Within HSE, Sn substituting for Al (next to 4 As) in Ga5Al2P3As4 [P1] (1 in every 4 substituted) is found to have a computed widest gap near the Fermi level of 1.675 eV and a computed gap between filled and empty levels of 0.000 eV.